DFT results

DFT (LDA) predicts that the (100) facet of tetragonal Al₃PAs₂ (space group #119) (5.9 Å thick) has a mean distance to the nearest neighbour of 2.386 Å, a distance between the film's outermost nuclei of 4.436 Å and a shortest distance between two atoms of 2.333 Å.